With optB88-vdW//rev-vdW-DF2, we obtain for the reaction HCHO* → HCO* + H* on Mo(110) precovered with 2.3 acac per nm² (1.75 nm² cell, acac: acetylacetonate) (remark: the same calculation in rev-vdW-DF2 missed its lab check on clean surfaces' barriers; the layer has a lower arrangement that the search missed; any barrier to entering the layer is left out) an energy of the transition state relative to the gas-phase reactant of -1.59 eV.
Calculations on the reaction Al(C2H5)3* → Al(C2H5)2* + C2H5* on Al-terminated γ-TiAl(110) precovered with 8.8 CH3 per nm² (1.37 nm² cell) with r²SCAN+rVV10//rev-vdW-DF2 (remark: the same calculation in rev-vdW-DF2 missed its lab check on clean surfaces' barriers; the layer has a lower arrangement that the search missed; the surface itself rearranges; the search may have missed a lower arrangement of the layer; may include a further rebuilding of the surface; the layer is metastable; the slab's lower magnetic state isn't used) yield an energy of the transition state relative to the gas-phase reactant of 0.26 eV.
With RPBE//rev-vdW-DF2, we obtain for the reaction SiCl4* → SiCl3* + Cl* on Si-terminated CoSi2(111) precovered with 3.6 CO per nm² (1.12 nm² cell) an energy of the transition state relative to the gas-phase reactant of 2.03 eV and an energy of the transition state less that on the clean surface, both relative to the gas of 0.41 eV.
Calculations on RhF6* decomposition to RhF5* + F* over Al/Rh-terminated RhAl(110) with 15.8 atoms/nm² of predeposited rhodium (cell cross-section 1.01 nm^2) with RPBE//rev-vdW-DF2 (remark: the surface itself rearranges) yield an energy of the transition state relative to the gas-phase reactant of -2.50 eV.
With RPBE//rev-vdW-DF2, we obtain for bond cleavage in SiH2I2* giving SiHI2* + H* on Si-terminated C54-TiSi2(111) after preadsorption of 8.8 Br atoms nm⁻² (cell cross-section 1.36 nm^2) (remark: the layer has a lower arrangement that the search missed; the barrier may be too high, as the path starts above the reactants' lowest state; the surface itself rearranges; counts from the reactant's rearranged layer; the top may be too high, as its layer is in a higher form than the reactant's; the search may have missed a lower arrangement of the layer; may include a further rebuilding of the surface; the layer is metastable) an energy of the transition state relative to the gas-phase reactant of 3.01 eV.
Calculations on the reaction SiH2I2* → SiH2I* + I* on Si-terminated MnP-type RhSi(011) (axes b < a < c) precovered with 10.1 F per nm² (1.58 nm² cell) with r²SCAN+rVV10//rev-vdW-DF2 (remark: the same calculation in rev-vdW-DF2 missed its lab check on clean surfaces' barriers; the layer has a lower arrangement that the search missed; the barrier may be too high, as the path starts above the reactants' lowest state; the surface itself rearranges; counts from the reactant's rearranged layer; the top may be too high, as its layer is in a higher form than the reactant's; may include a further rebuilding of the surface) yield an energy of the transition state relative to the gas-phase reactant of 1.95 eV.
Calculations on dissociation of adsorbed Si3H8 into SiH3SiH2SiH2* and H* on Si-terminated NiSi2(111) bearing 5.2 CH2CHCH2 per nm² (cell cross-section 1.15 nm^2) with rev-vdW-DF2 (remark: this method missed its lab check on clean surfaces' barriers; the layer has a lower arrangement that the search missed; the surface itself rearranges; the search may have missed a lower arrangement of the layer; the barrier may be too low, as DFT didn't follow the whole path) yield an energy of the transition state relative to the gas-phase reactant of 1.44 eV.
With r²SCAN+rVV10//rev-vdW-DF2, we obtain for Ru(acac)3(ads) → Ru(acac)2(ads) + acac(ads) on CO-precovered Ru(10-15) (5.9 CO/nm²) (1.69 nm² cell, acac: acetylacetonate) (remark: the same calculation in rev-vdW-DF2 missed its lab check on clean surfaces' barriers; any barrier to entering the layer is left out) an energy of the transition state relative to the gas-phase reactant of -4.77 eV.
With optB88-vdW//rev-vdW-DF2, we obtain for the reaction HCOOH* → COOH* + H* on Ir(111) precovered with 2.9 CH2CHCH2 per nm² (1.03 nm² cell) (remark: the same calculation in rev-vdW-DF2 missed its lab check on clean surfaces' barriers; any barrier to entering the layer is left out) an energy of the transition state relative to the gas-phase reactant of 0.10 eV.
Calculations on the reaction Cu(hfac)2* → Cu(CF3C(O)CC(CF3)O)(hfac)* + H* on Al-terminated θ-CuAl2(001) precovered with 2.7 C2H5 per nm² (1.83 nm² cell, hfac: hexafluoroacetylacetonate) with RPBE//rev-vdW-DF2 (remark: the surface itself rearranges; a lower path, on which other bonds change too, may exist; further bonds break past the saddle) yield an energy of the transition state relative to the gas-phase reactant of 1.51 eV.
Calculations on the reaction Rh(acac)(CO)2* → Rh(acac)(CO)* + CO* on Rh(211) precovered with 1.7 acac per nm² (1.78 nm² cell, acac: acetylacetonate) with RPBE//rev-vdW-DF2 (remark: any barrier to entering the layer is left out) yield an energy of the transition state relative to the gas-phase reactant of 0.36 eV.
With r²SCAN+rVV10//rev-vdW-DF2, we obtain for dissociation of adsorbed Si2Cl6 into SiCl2SiCl3* and Cl* on Si-terminated NbSi2(10-12) bearing 3.9 CH3O per nm² (cell cross-section 1.53 nm^2) (remark: the same calculation in rev-vdW-DF2 missed its lab check on clean surfaces' barriers; the layer rearranges into a higher form than its reference, and a lower one may exist; any barrier to entering the layer is left out) an energy of the transition state relative to the gas-phase reactant of -0.08 eV.
With RPBE//rev-vdW-DF2, we obtain for H elimination from adsorbed Pt(CH3)2(CO)2 to adsorbed Pt(CH2)(CH3)(CO)2 on Si-terminated PtSi(011) (lattice axes b < a < c) carrying 5.7 I/nm² (cell cross-section 1.58 nm^2) (remark: the surface itself rearranges) an energy of the transition state relative to the gas-phase reactant of 3.94 eV.
Calculations on the reaction SiH3CH3* → CH3* + SiH3* on Si-terminated tetragonal WSi2(112) precovered with 16.9 F per nm² (1.24 nm² cell) with optB88-vdW//rev-vdW-DF2 (remark: the same calculation in rev-vdW-DF2 missed its lab check on clean surfaces' barriers; the layer has a lower arrangement that the search missed; the barrier may be too high, as the path starts above the reactants' lowest state; the surface itself rearranges; counts from the reactant's rearranged layer; the top may be too high, as its layer is in a higher form than the reactant's; may include a further rebuilding of the surface; only an estimate, as no saddle converged) yield an energy of the transition state relative to the gas-phase reactant of 5.30 eV.
Calculations on H transfer from Pt(acac)2* to the Pt(111) surface to give Pt(CH3C(O)CHC(CH2)O)(acac)* + H* (acac: acetylacetonate) with RPBE//rev-vdW-DF2 yield an energy of the transition state relative to the gas-phase reactant of 1.71 eV.
With r²SCAN+rVV10//rev-vdW-DF2, we obtain for surface AlH(CH3)2 splitting into AlH(CH3) and CH3, all adsorbed, on Al/Sc-terminated Al3Sc(111) precovered with 8.6 Cl per nm² (cell cross-section 1.16 nm^2) (remark: the same calculation in rev-vdW-DF2 missed its lab check on clean surfaces' barriers; any barrier to entering the layer is left out) an energy of the transition state relative to the gas-phase reactant of -0.28 eV.